{"formula": "Sr2SnP2", "sg": "Immm, no. 71", "xc": "GGA-PBEsol", "electronic density of states near the Fermi level (within about 0.2 eV) [states/eV per atom]": 0.332}